Simulation summary

Compound, Case, Functional, Mean total outer-water charge ⟨Q_IAO⟩ [e]
aqueous C7H5NO4, "singlet, protonated at carboxyl O ×2; ligand, in any protonation state: dipicolinate", ωB97M-V/SMD//B3LYP-D4 with 12 explicit outer waters, 0.08
aqueous [Ru(H2O)6]³⁺, "octahedral, doublet", ωB97M-V/SMD//B3LYP-D4 with 12 explicit outer waters, 1.00